Computed values

Compound; Symmetry; Method; net magnetic moment μ [Bohr magnetons per atom]
1T-HfS2; P-3m1; rev-vdW-DF2; 0.00